DFT results

formula & case & method & Sn(central)–N(leaving) bond length [Å] & magnitude of the unstable-mode frequency [1/cm] \\
\hline
transition state in the aqueous cleavage of the Sn-N bond of SnF3-NHSn(OH)3 (a cluster model of the oxidised surface of a nitride of Sn) by acid hydrolysis with H3O⁺ & 3 further explicit waters, etchant at 1 mol/L, hydrolysis; at this point: Sn-N breaks and H transfer & B3LYP-D4/C-PCM & 3.246 & 111 \\